First-principles data

Task: estimate the transition-state theory on HSE06-D3(BJ)//r2SCAN+rVV10 result for the reaction Ru(EtCp)* + H2 → RuH* + EtCpH on AlN(0001), with NH2 on three in four of the top Al atoms and NH3 on the rest, carrying the product of N-H* + Ru(EtCp)(dmpd) → N-Ru(EtCp)* + Hdmpd (1.00 nm² surface unit cell, gas-phase pressure of 10 Pa) (remark: not checked against measurements; a structure isn't fully relaxed; the polar slab has an unscreened field; the precursor's own reaction is doubtful).
Answer: Arrhenius activation energy of desorption of the gaseous product (250 °C) 1.86 eV and log10 of the rate constant of desorption of the gaseous product in s⁻¹ (250 °C) 0.6